First-principles data

MnTaC in #189 | DFT-PBEsol | density of states within about 0.2 eV of the Fermi level 0.543 states/eV per atom
CuMn₃ in #59, -0.75% uniaxial strain along [001] | DFT-r2SCAN (remark: doubtful) | calculated band gap 0.00 eV
LiClF₆ in #148 | PBEsol+D3 (remark: doubtful: it relaxed to a cell whose proportions differ from the given one's by over 8%) | volume 12.8 Å³/atom
ZnLiPtPd in #139 | DFT-PBEsol (remark: without LO-TO splitting) | highest zone-center phonon 463 cm-1
YAlCl6 in C2, +2% biaxial strain in the (001) plane, other dimensions held | rev-vdW-DF2 | energy relative to the unstrained cell 2.893 meV/atom | mean in-plane stress, positive in tension 1.174 GPa
Ru₇Nb₂ in #12, on the lattice of Nb2Ni7 | DFT-PBEsol | density of states within about 0.2 eV of the Fermi level 0.979 states/eV per atom
Ga₂CuHf in #63 | DFT-r2SCAN | lattice constant a 3.977 Å | lattice constant b 9.897 Å | lattice constant c 6.358 Å | density 10.12 g/cm³ | mean distance to the nearest neighbour 2.583 Å | shortest distance from Ga to its first shell of neighbours 2.507 Å
BiNS₂F₆ in #65, +2.25% shear strain between [100] and [010] | rev-vdW-DF2 | electron effective mass 1.76 m_e
ordered CoSi₀.₅Ge₀.₅ in #8, -1.6% uniaxial strain along [001] | DFT-r2SCAN | volume 12.1 Å³/atom
SnPb₃Se₂Te₂ in #99 | DFT-r2SCAN | lattice constant a 4.489 Å | lattice constant c 12.74 Å | density 7.456 g/cm³ | mean distance to the nearest neighbour 3.002 Å
ordered Sc₀.₅Ga₀.₂₅Al₀.₂₅N in #8 | HSEsol | calculated smallest direct gap 2.590 eV
Zr6N6TeS2 in P-31m | DFT-PBEsol | volume 15.0 Å³/atom
PdNi₁₁V₂Ca₂ in #139 | DFT-PBEsol | formation energy -0.06 eV/atom
Sc₂Ge₂O₇ in #15, on the lattice of Al2Ge2O7 | DFT (LDA) (remark: doubtful) | hole mass (harmonic mean over directions) 2.263 m_e
SrScAlSe4 in P4/nbm | DFT-HSE06 | formation energy -1.67 eV/atom
BaMgC2N4 in R-3m | DFT-r2SCAN (remark: doubtful) | hole mass (harmonic mean over directions) 1.061 m_e
InCdAsS in #160 | DFT-HSE06 | calculated smallest direct gap 0.912 eV | hole mass (harmonic mean over directions) 0.153 m_e
PbHgMg₄Se₄Te₂ in #8, -3% biaxial strain in the (010) plane | DFT (LDA) | hole mass (harmonic mean over directions) 1.310 m_e
RhFeLa₂Ge₄ in #38, +1.5% biaxial strain in the (010) plane | DFT-r2SCAN | lattice constant a 4.244 Å | lattice constant b 4.213 Å | lattice constant c 18.18 Å | density 7.430 g/cm³ | mean distance to the nearest neighbour 2.643 Å | shortest distance from La to its first shell of neighbours 3.243 Å
Pt₃Fe₈Co in #10 | PET-OMat-S (machine-learned potential) | bulk modulus 131 GPa
ordered Hg₀.₂Zn₀.₄Cd₀.₄S₀.₂Te₀.₈ in #1, P1 order with 50% unlike pairs | DFT-HSE06 | formation energy -0.55 eV/atom
NiCoBa₂Sb₂ in #187 | DFT-HSE06 (remark: doubtful) | lowest optical phonon at the zone centre (negative if imaginary) -322.3 cm⁻¹
Au2Ni2TeO6 in C2/m, on the lattice of Ag2Ni2TeO6 | DFT-PBEsol | magnetic moment 0.35 μB/atom
Li₂SOH₂ in #1, P1 order with 58% unlike pairs | AM05 | electron effective mass 0.55 m_e